Calculated properties

compound	space group	system	theory	result
Cu2Ag	P4/nmm	on the lattice of Cu2Sn	HSE06	calculated band gap 0.00 eV
ZnSiSe3	R-3, No. 148	-	r2SCAN+D3(BJ)	density 5.154 g/cm³; mean distance to the nearest neighbour 2.386 Å; lattice constant a 6.296 Å; lattice constant c 18.60 Å; mean distance from Si to its 6 nearest neighbours 2.467 Å
ordered Mg0.125Hg0.25Zn0.625S	P3m1, No. 156	-	HSE06	calculated smallest direct gap 1.721 eV
Al2GeO5	Cmcm, No. 63	-	PET-MAD-S 1.6+D3(BJ) (machine-learned potential)	bulk modulus 212 GPa
ordered Mg0.5Zn0.5S	I4_1/amd, No. 141	-	PBEsol	volume 16.6 Å³ per atom
CdGeAs2	I-42d	on the lattice of ZnGeAs2	r²SCAN	mean distance to the nearest neighbour 2.406 Å; mean distance from the Cd site to its 4 nearest neighbours 2.536 Å
BaCa2PSb	P4mm	-	TASK	calculated smallest direct gap 2.971 eV
InCd2LiS4	I-42m, No. 121	-	r²SCAN	lowest optical phonon at the zone centre (negative if imaginary) 65.25 cm⁻¹